Calculated properties

* Be₂Hg₄TeSe₅ in Cm, ε_biax = -3% in the (001) plane: HSE06 lowest optical phonon at the zone centre (negative if imaginary) 28.77 cm⁻¹
* MnSnF₆ in Fm3̄m: PBEsol (remark: not the ground state; doubtful: two programs disagree under PBEsol) lowest optical phonon at the zone centre (negative if imaginary) -36.27 cm⁻¹
* Y₅GaN₆ in P2/m, constrained to the Sc₅GaN₆ lattice: LDA calculated band gap 0.00 eV
* AlPOTeSe2 in P1: HSE06 calculated smallest direct gap 2.349 eV
* sodalite-type Mg₄P₆N₁₂S: LDA calculated band gap 4.82 eV
* HfSnS₂Te₂ in P3m1: HSE06+D3(BJ) lowest optical phonon at the zone centre (negative if imaginary) 27.58 cm⁻¹
* Hf₃SSe₂Te₃ in P3m1: r2SCAN+D3(BJ) (remark: without LO-TO splitting) highest zone-center phonon 282 cm-1
* InGaAl₂P₂Sb₂ in P2, ε_biax = -1.2% in the (001) plane: GLLB-SC calculated band gap 0.95 eV
* In2GaP3 in P3m1, -2.25% biaxial strain in the (0001) plane: DD-RSH-CAM calculated band gap 1.39 eV
* LaFeF6 in Fm-3m, -0.8% biaxial strain in the (110) plane: r²SCAN volume 19.3 Å³/atom
* Zn2SiGePAs3 in P1: HSE06 formation energy -0.28 eV/atom
* Cs₂CdS₂ in Ibam: PBEsol static dielectric constant 9.7